First-principles data

compound & symmetry & system & functional & remark & result \\
\hline
Cd$_2$HgSe$_2$S & Cmc2$_1$ & Li$_\text{Hg}$ & hybrid DFT (HSE06) & - & (0/-1) level relative to the valence band maximum 0.04 eV; (0/-1) level's depth below the conduction band minimum 1.16 eV \\
Al$_2$CS & I$\bar{4}$2d & C$_\text{i}$ & hybrid DFT (HSE06) & - & (+2/+1) level relative to the valence band maximum 1.68 eV; (+2/+1) level's depth below the conduction band minimum 0.84 eV \\
emplectite (CuBiS$_2$) & - & Cu$_\text{Bi}$ & r2SCAN+rVV10 with HSE06 band edges & further charges may be stable & (0/-1) level relative to the valence band maximum 0.01 eV; (0/-1) level's depth below the conduction band minimum 1.29 eV; (-1/-2) level relative to the valence band maximum 0.19 eV; (-1/-2) level's depth below the conduction band minimum 1.11 eV \\
AlTaO$_4$ (aluminum tantalate) & C2/m & Al$_\text{i}$ & r2SCAN with HSE06 band edges & - & (+3/+2) level relative to the valence band maximum 3.15 eV; (+3/+2) level's depth below the conduction band minimum 2.60 eV; (+2/+1) level relative to the valence band maximum 3.89 eV; (+2/+1) level's depth below the conduction band minimum 1.86 eV; (+1/-1) level relative to the valence band maximum 5.12 eV; (+1/-1) level's depth below the conduction band minimum 0.63 eV \\